product complex of the gas-phase ligand exchange PtF6 + SiH3N(CH3)2 → Pt(N(CH3)2)F5 + SiH3F, triplet spin state / ωB97X-D3(BJ) / Si-F distance (bond that the reaction forms): 1.62 Å / Si-F Mayer bond order (bond that the reaction forms): 0.97
gas-phase SiF2(CH3)2···Al(CH3)3 adduct formed prior to ligand exchange to SiF(CH3)3 and Al(CH3)2F, spin-zero state / ωB97X-D3(BJ) / Si-F distance (bond that the reaction breaks): 1.65 Å / Si-F Mayer bond order (bond that the reaction breaks): 0.89 / Al-C distance (bond that the reaction breaks): 1.97 Å / Al-C Mayer bond order (bond that the reaction breaks): 1.02 / Si-C distance (bond that the reaction forms): 3.66 Å / Si-C Mayer bond order (bond that the reaction forms): 0.00
first-order saddle point along the gas-phase silylation pathway from SiF4 + Si2Cl6 to SiCl3SiF3 + SiCl3F, via the spin-singlet route / ωB97X-D3(BJ) / Si-F distance (forming bond): 1.80 Å / Si-F Mayer bond order (forming bond): 0.60
gas-phase ligand exchange between RhF6 and SiH2I2 to form RhF5I and SiH2FI / ωB97X-D3(BJ) / Si-F distance (new bond in the second product): 1.60 Å / Si-F Mayer bond order (new bond in the second product): 1.11 / Hirshfeld charge on the Si in the second product: 0.39 e